Computed values

Formula & Case & Method & Remark & Bond distance of the new Cl–Li bond in the final state [Å] \\
\hline
(100) LiF surface & ligand transfer F* + SiCl2(CH3)2 → Cl* + SiFCl(CH3)2, which hands Cl to a top Li atom (originally bonded to 5 F), lateral cell area of 1.18 nm² & r2SCAN+rVV10 & the product has a lower form & 2.32 \\